## the gas-phase ion-pair formation e⁻ + P(O)H2 → P(O)H⁺ + H⁻ + e⁻
r2SCAN-D4//ωB97X-D3(BJ) results
remark: not checked against measurements
thermochemical threshold energy at 0 K: 11.76 eV

## gas-phase dissociative electron attachment e⁻ + SnEt2Cl → SnEtCl + C2H5⁻
PBE0-D3(BJ)//ωB97X-D3(BJ) results
remark: not checked against measurements
thermochemical threshold energy at 0 K: 1.65 eV

## gas-phase ion-pair formation e⁻ + AlH(NMe3) → Al(NMe3)⁺ + H⁻ + e⁻
CCSD(T)//ωB97X-D3(BJ) results
remark: not checked against measurements
thermochemical threshold energy at 0 K: 7.06 eV

## reaction SiF₃(OSiH₃)(g) + e⁻ → SiF₃⁺(g) + SiH₃O(g) + 2e⁻
B2GP-PLYP-D3(BJ)//ωB97X-D3(BJ) results
remark: not checked against measurements
thermochemical threshold energy at 0 K: 15.32 eV

## gas-phase dissociative ionization e⁻ + Sb(OEt)2 → Sb(OEt)⁺ + OEt + 2 e⁻
r2SCAN-D4//ωB97X-D3(BJ) results
remark: not checked against measurements; a structure keeps a stray imaginary mode
thermochemical threshold energy at 0 K: 10.27 eV

## gas-phase ion-pair formation e⁻ + GaMe2(iPr) → GaMe2⁺ + iPr⁻ + e⁻
B2GP-PLYP-D3(BJ)//ωB97X-D3(BJ) results
remark: not checked against measurements
thermochemical threshold energy at 0 K: 9.03 eV

## the gas-phase dissociative ionization e⁻ + MoOCl(OEt) → MoCl(OEt) + O⁺ + 2 e⁻
B2GP-PLYP-D3(BJ)//ωB97X-D3(BJ) results
remark: not checked against measurements
thermochemical threshold energy at 0 K: 20.60 eV

## gas-phase dissociative electron attachment e⁻ + Mo(SiMe3)F5 → Mo(SiMe3)F4⁻ + F
ωB97M-V//ωB97X-D3(BJ) results
remark: not checked against measurements; the neutral has a lower form
thermochemical threshold energy at 0 K: 0.68 eV

## the gas-phase dissociative ionization e⁻ + TeOBr → TeO + Br⁺ + 2 e⁻
B2GP-PLYP-D3(BJ)//ωB97X-D3(BJ) results
remark: not checked against measurements
thermochemical threshold energy at 0 K: 13.60 eV

## reaction Mo(C₂H₄)(CO)₂(g) + e⁻ → Mo(C₂H₄)(CO)⁺(g) + CO(g) + 2e⁻
CCSD(T)//ωB97X-D3(BJ) results
remark: not checked against measurements; some of this molecule's thresholds have a large triples correction; a ground state's spin is unsure
thermochemical threshold energy at 0 K: 8.54 eV

## MgBr⁻ + Cl dissociation channel of electron attachment to an isolated MgClBr molecule
ωB97M-V//ωB97X-D3(BJ) results
remark: not checked against measurements
thermochemical threshold energy at 0 K: 3.07 eV

## free-electron attachment to gas-phase In(NCO) producing the atomic indium anion and neutral NCO
B2GP-PLYP-D3(BJ)//ωB97X-D3(BJ) results
remark: not checked against measurements; an atom's spin-orbit lowering may be too small
thermochemical threshold energy at 0 K: 4.10 eV

## gas-phase ion-pair formation e⁻ + SnMeI3 → SnMeI2⁺ + I⁻ + e⁻
ωB97M-V//ωB97X-D3(BJ) results
remark: not checked against measurements
thermochemical threshold energy at 0 K: 6.84 eV

## gas-phase ion-pair formation e⁻ + AlMe(OEt) → Al(OEt)⁺ + CH3⁻ + e⁻
CCSD(T)//ωB97X-D3(BJ) results
remark: not checked against measurements
thermochemical threshold energy at 0 K: 9.93 eV

## gas-phase dissociative electron attachment e⁻ + VO(OMe) → V(OMe)⁻ + O
ωB97M-V//ωB97X-D3(BJ) results
remark: not checked against measurements
thermochemical threshold energy at 0 K: 5.62 eV

## CF₃⁻ + Br dissociation channel of electron attachment to an isolated CF₃Br molecule
ωB97M-V//ωB97X-D3(BJ) results
remark: not checked against measurements
thermochemical threshold energy at 0 K: 1.15 eV

## gas-phase electron-impact dissociative ionization Mg(SH) + e⁻ → SH⁺ + Mg + 2e⁻
CCSD(T)//ωB97X-D3(BJ) results
remark: not checked against measurements
thermochemical threshold energy at 0 K: 12.31 eV

## the gas-phase dissociative electron attachment e⁻ + As(vinyl)3 → As(vinyl)2⁻ + C2H3
PBE0-D3(BJ)//ωB97X-D3(BJ) results
remark: not checked against measurements
thermochemical threshold energy at 0 K: 1.47 eV

## electron-impact ion-pair formation from gas-phase WH₂Cl₃ giving WH₂Cl₂⁺ and Cl⁻
ωB97M-V//ωB97X-D3(BJ) results
remark: not checked against measurements; a structure keeps a stray imaginary mode
thermochemical threshold energy at 0 K: 8.14 eV

## gas-phase dissociative electron attachment e⁻ + guan → (CH3)2CHNCNCH(CH3)2⁻ + NMe2, parent molecule: the neutral radical of the N,N'-diisopropyl-2-dimethylamidoguanidinato ligand
PBE0-D3(BJ)//ωB97X-D3(BJ) results
remark: not checked against measurements
thermochemical threshold energy at 0 K: 1.17 eV

## gas-phase dissociative ionization e⁻ + CH3C≡CH → C2H + CH3⁺ + 2 e⁻, parent molecule: propyne
CCSD(T)//ωB97X-D3(BJ) results
thermochemical threshold energy at 0 K: 15.19 eV

## gas-phase ion-pair formation e⁻ + AlMe3(thf) → AlMe3⁻ + THF⁺ + e⁻, thf: tetrahydrofuran
PBE0-D3(BJ)//ωB97X-D3(BJ) results
remark: not checked against measurements
thermochemical threshold energy at 0 K: 9.98 eV

## PF₃⁻ + F dissociation channel of electron attachment to an isolated PF₄ molecule
PBE0-D3(BJ)//ωB97X-D3(BJ) results
remark: not checked against measurements
thermochemical threshold energy at 0 K: 2.68 eV

## the gas-phase dissociative ionization e⁻ + GaMe3(NH3) → GaMe2(NH3) + CH3⁺ + 2 e⁻
CCSD(T)//ωB97X-D3(BJ) results
remark: not checked against measurements
thermochemical threshold energy at 0 K: 13.18 eV

## the gas-phase dissociative electron attachment e⁻ + MoF5(NH2) → MoF5⁻ + NH2
B2GP-PLYP-D3(BJ)//ωB97X-D3(BJ) results
remark: not checked against measurements
thermochemical threshold energy at 0 K: -0.92 eV

## electron-induced heterolytic dissociation Mo(CO)₂(PH₃) → Mo(CO)₂⁻ + PH₃⁺ in the gas phase
r2SCAN-D4//ωB97X-D3(BJ) results
remark: not checked against measurements
thermochemical threshold energy at 0 K: 10.22 eV

## electron-impact ion-pair formation from gas-phase MoO₂Br giving MoOBr⁺ and O⁻
ωB97M-V//ωB97X-D3(BJ) results
remark: not checked against measurements; unsure, as CCSD(T) disagrees
thermochemical threshold energy at 0 K: 12.74 eV

## gas-phase dissociative ionization e⁻ + HfCl4(NMe3) → HfCl4 + NMe3⁺ + 2 e⁻
B2GP-PLYP-D3(BJ)//ωB97X-D3(BJ) results
remark: not checked against measurements
thermochemical threshold energy at 0 K: 8.89 eV

## gas-phase dissociative electron attachment e⁻ + EtCpH → EtCp + H⁻, parent molecule: 1-ethylcyclopentadiene
B2GP-PLYP-D3(BJ)//ωB97X-D3(BJ) results
remark: not checked against measurements
thermochemical threshold energy at 0 K: 2.85 eV

## gas-phase dissociative ionization e⁻ + GaH2(OMe) → GaH2⁺ + OCH3 + 2 e⁻
r2SCAN-D4//ωB97X-D3(BJ) results
remark: not checked against measurements
thermochemical threshold energy at 0 K: 10.96 eV

## the gas-phase dissociative ionization e⁻ + GeMe3(OPh) → GeMe3⁺ + OPh + 2 e⁻
B2GP-PLYP-D3(BJ)//ωB97X-D3(BJ) results
remark: not checked against measurements; spin-contaminated
thermochemical threshold energy at 0 K: 9.87 eV

## gas-phase dissociative electron attachment e⁻ + GaMe2(tBu) → GaMe2 + tBu⁻
PBE0-D3(BJ)//ωB97X-D3(BJ) results
remark: not checked against measurements
thermochemical threshold energy at 0 K: 2.79 eV